Simulation summary

Task: estimate the r2SCAN on HSE06 geometries result for the vacancy-W pair (V_In–W_In) in InGaZnO4 (P2/m) (Ga and Zn ordered in rows, charge +1, spin 1/2, on the In site with 6 O at a mean 2.19 Å and the In site with 6 O at a mean 2.19 Å, about C1 symmetry, nucleus: In with 6 O at 2.07 to 2.47 Å, 4.05 Å from the atom with the most spin).
Answer: quadrupole coupling eQVzz/h of ¹¹⁵In -233 MHz and net spin on the atom (in its Voronoi cell) 0.000 electrons